Computed values

Crystal  Space group  Case  Method  Remark  Result
Ta3W2Mo  #156  -  PET-MAD-S 1.6 (machine-learned potential)  -  formation energy -0.07 eV/atom
TaW2Ge6  #21  -  vdW-DF3-opt1  -  calculated band gap 0.00 eV
Sr4Ti3O10  I4/mmm  +0.5% biaxial strain in the (001) plane  hybrid DFT (HSE06)  -  calculated smallest direct gap 3.657 eV
LaInSe2  R3m  -  rVV10  -  volume 32.7 Å³/atom
ordered Zr0.5Ti0.5Si  #11  -  r2SCAN+rVV10  -  volume 16.2 Å³/atom
Ti2Al  P63/mmc  -  DFT-PBEsol  -  calculated band gap 0.00 eV
Ni3PdAg  #15  -  DFT (r2SCAN)  -  mean distance from Pd to its 12 nearest neighbours 2.609 Å; mean distance from Ni to its 12 nearest neighbours 2.631 Å
K3TaSeTe3  #160  [1-100] axis strained by +2.4%, remaining dimensions unchanged  hybrid DFT (HSE06)  -  calculated band gap 2.08 eV
Fe2CoIr6  P-31m  +4.5% biaxial strain in the (0001) plane, other dimensions held  WC  -  density of states within about 0.2 eV of the Fermi level 1.075 states/eV per atom; spin polarisation near the Fermi level -10.44 %; largest spin moment on one atom 2.742 μB
BiScO3  #148  -  revTPSS  doubtful: it includes the strain energy of another functional's geometry  formation energy -2.33 eV/atom
baddeleyite-type NbNO  -  -  r2SCAN+D3(BJ)  -  lowest optical phonon at the zone centre (negative if imaginary) 150.7 cm⁻¹; mean electronic relative permittivity 9.402; long-wavelength refractive index (mean over directions) 3.066
LaIrSb  #109  -  DFT (LDA)  -  density of states within about 0.2 eV of the Fermi level 0.508 states/eV per atom